Compound  Symmetry  System  Functional  Remark  Result
FeGaO4  P21/c  -  MACE-MPA-0 (machine-learned potential)  not the ground state  B0 118 GPa
Cd3 Hg5 O8  P1  at p = 8 GPa  r²SCAN+D3(BJ)  -  distance from Cd to its farthest first-shell neighbor 2.386 angstrom; volume change -7.116 %
Ba1 Co3 O4  Cmmm  -  PET-OMat-S (machine-learned potential)  -  mean atomic volume 15.7 Å³/atom
CH3Cl3Sn  Pnma  under +3.6% shear between [001] and [010]  GLLB-SC  -  reciprocal of the direction-averaged inverse hole effective mass 1.548 m₀